First-principles data

| crystal | symmetry | system | functional | remark | result |
|---|---|---|---|---|---|
| monoclinic HfO2 | P21/c | Zr on Hf's site next to a vacancy of O, on the O site with 4 Hf neighbours at a mean 2.20 Å, net spin 1 μB at charge -1 and 0 μB at charge -2 | r2SCAN meta-GGA | the spin is unsure; one charge would lose its carrier to a band; such energies were too low in their lab check | vertical photoionization energy for electron emission from charge state -2 0.43 eV |
| β-gallia | C2/m, No. 12 | C at an interstitial site, N↑ − N↓ equivalent to 0 μB at q = 0 and 1 μB at q = -1, higher-lying local minimum at q = 0 | r2SCAN meta-GGA | a lower electronic state was found; such energies were too low in their lab check | vertical photoionization energy for electron emission from charge state -1 1.86 eV |
| monoclinic ZrO2 | P21/c | interstitial F, net spin 1 μB at charge 0 and 0 μB at charge -1, in a metastable form at charge 0 | HSE06 hybrid DFT | the host also self-traps holes; such energies were too low in their lab check | vertical excitation energy from the VBM to the defect level, initial charge state 0 2.86 eV |
| beta-trisilicon tetranitride | P63/m, No. 176 | Sb on the N site, at the N site with 3 Si neighbors (average distance 1.74 Å), spin moment 0 μB in the 0 charge state and 1 μB in the -1 charge state | HISS | it has rearranged away from the named sites; one charge is never the lowest (negative U); such values missed their lab check | vertical photoionization energy for electron emission from charge state -1 2.87 eV; vertical PL energy, valence band hole captured by the defect at q = -1 3.75 eV |
| InGaZnO4 (indium gallium zinc oxide) | P2/m, No. 10 | complex formed by Si on the Ga site and an O vacancy, cation-ordered model, O sublattice site surrounded by 1 Ga + 3 In at 2.15 Å on average, spin moment 1 μB at charge +2 and 0 μB at charge +1, higher-energy local minimum at charge +1 | DD-r²SCAN | one charge is never the lowest (negative U); the pair isn't bound at some charges; such values missed their lab check | vertical photoionization energy for electron emission from charge state +1 1.80 eV; vertical PL energy, valence band hole captured by the defect at q = +1 2.28 eV; vertical excitation energy from the VBM to the defect level, initial charge state +2 4.05 eV |